Computed values

Within PET-OMAD-S (machine-learned potential), trigonal Sn2AgAu2 [P-3m1, trigonal] is found to have a V/N of 21.8 Å^3/atom.
Within DFT (r2SCAN), orthorhombic PtCr5 [Cmmm, orthorhombic] (remark: doubtful) is found to have a softest optical mode frequency at q = 0 (negative if unstable) of 92.13 cm^-1.
cubic InCu4La [F-43m, cubic] (+2% (001) biaxial strain) was studied in r2SCAN+D3(BJ), where its V/N equals 16.5 Å^3/atom.
Within vdW-DF, monoclinic PdTlRbF3Br [Pm, monoclinic] (+1% (001) biaxial strain) is found to have a V/N of 25.2 Å^3/atom.
Within revTPSS, tetragonal GaScBa [P4/nmm, tetragonal] is found to have a density of states within about 0.2 eV of the Fermi energy of 0.499 states/eV per atom.
Within DFT (r2SCAN), cubic HgMg3S4 [P-43m, cubic] (uniaxial strain ∥ [001]: -2.25%) is found to have a theoretical band gap E_g of 2.34 eV.
orthorhombic GaIn4PAs4 [Imm2, orthorhombic] (uniaxial strain ∥ [010]: -0.8%) was studied in BEEF-vdW, where its V/N equals 28.1 Å^3/atom.
Within r2SCAN+D3(BJ), monoclinic GaAlIn2O6 [Cm, monoclinic] (remark: doubtful) is found to have a directional harmonic mean hole mass ⟨1/m_h*⟩⁻¹ of 1.589 m_0.